1. Al2In3P4As [R3m, rhombohedral], (11-20) facet, 8.1 Å film: PBEsol+D3(BJ) EA 3.97 eV
2. AlGaN2 [P3m1, trigonal], (11-20) facet, 7.9 Å film: HSE06@PBE VBM depth below vacuum 6.59 eV
3. AuTi, (110) slab, about 7 Å thick, with Cu for the outermost Au: DFT (PBEsol) electron work function 3.88 eV
4. Cu3Ni2 [I4/mmm, tetragonal], (110) facet, 7.0 Å film: DFT (PBEsol) surface energy σ 2.17 J/m²
5. SnGe6Si [P3m1, trigonal], P at the Si position, 1 in 4: rev-vdW-DF2 (remark: doubtful: it includes the strain energy of another functional's geometry) energy of substitution 0.25 eV
6. Zn4SSeTe2 [P3m1, trigonal], (11-20) facet, 10.2 Å film: DFT (PBEsol) ⟨dNN⟩ 2.425 angstrom, extent of the slab's atomic coordinates along the surface normal 9.010 angstrom, shortest interatomic distance 2.233 angstrom
7. GaZnPtBa [R3m, rhombohedral], (11-20) facet, 4.4 Å film: DFT (PBEsol) surface energy σ 0.83 J/m²
8. Hg2Na, (10-10) slab, about 14 Å thick: BLYP density of states within about 0.2 eV of the Fermi energy 0.324 states/eV per atom
9. NiRuGeSi [P2_1, monoclinic]: PET-OMat-S (machine-learned potential) E_form -0.41 eV per atom
10. HfSTe [P3m1], sheet, 3 layers: DFT-LDA (remark: doubtful) electron work function 4.94 eV
11. B2 AlIr [Pm-3m, cubic], (110) facet, 4.2 Å film: DFT (PBEsol) surface energy σ 2.41 J/m²
12. LiBSe2 [P3m1, trigonal], (11-20) facet, 8.8 Å film: DFT (r2SCAN) (remark: doubtful: it includes the strain energy of another functional's geometry) surface energy σ -0.48 J/m²
13. zinc-blende cadmium(II) sulfide [F-43m, cubic]: PBEsol+D3(BJ) harmonic average of the effective mass of holes over crystal directions 0.292 m0, Hill-averaged shear modulus GH 16.30 GPa, VRH Young's modulus 45.24 GPa, c11 79.26 GPa, c12 60.59 GPa, c44 23.68 GPa; vs lab value: CdS (P63mc): hole mass = 0.8 m_e (300 K), shear modulus = 15 GPa, Young's modulus = 45 GPa
14. As2Se3 (arsenic(III) selenide), 2D slab: hybrid DFT (HSE06) calculated bandgap energy 2.58 eV
15. MoHfN2 [P-6m2, hexagonal], Zr at the Hf position, 25% Zr: DFT (PBEsol) a 2.978 angstrom, c-axis lattice parameter 5.513 angstrom, average nearest-neighbor distance at the 6-coordinate dopant site 2.271 angstrom, relative change in mean atomic volume 0.428 %
16. NbHf4C5 [I4/mmm, tetragonal], (110) facet, 6.9 Å film: DFT (r2SCAN) density of states within about 0.2 eV of the Fermi energy 0.149 states/eV per atom
17. SnSi2Ge3 [Imm2, orthorhombic]: DFT (PBEsol) bulk elastic modulus 70 GPa
18. TaW2MoN4 [P3m1]: DFT-LDA density of states within about 0.4 eV of the Fermi energy 0.352 states/eV per atom
19. GeSb2SeTe3 [R3m, rhombohedral]: rev-vdW-DF2 volume 29.9 Å3/atom
20. TiSeS [P-3m1, trigonal], neutral Se vacancy, 24-atom cell: PBE+D3(BJ) avg. 1NN radial relaxation around the defect (+ outward, − inward) 0.089 angstrom, largest displacement of a host atom 0.090 angstrom
21. Al2GaAs3 [Imm2, orthorhombic], (010) facet, 6.1 Å film: HSE06@PBE VBM depth below vacuum 5.58 eV
22. Zn5MgO6 [R3, rhombohedral], neutral O vacancy (site 4 of 4), 24-atom cell: PW91 calculated maximum gap around the Fermi energy 1.533 eV, calculated electronic gap between occupied and empty levels 1.533 eV
23. face-centered cubic hafnium, neutral native Hf interstitial, 27-atom cell: DFT (PBE) largest displacement of a host atom 1.255 angstrom
24. SiGe5N8 [Pm, monoclinic]: SevenNet-l3i5 (machine-learned potential) E_form -0.25 eV per atom